Simulation summary

We ran derived from r2SCAN and from AFQMC on cohesion (with the RPA's size correction) on Sc2OSe2 (C2/m, no. 12) and found that its cohesive energy per volume by AFQMC is 0.280 eV/Å³.
We ran derived from r2SCAN and from AFQMC on cohesion (with the RPA's size correction) on BeSiAsP (Cc) and found that its cohesive energy per volume by AFQMC is 0.229 eV/Å³.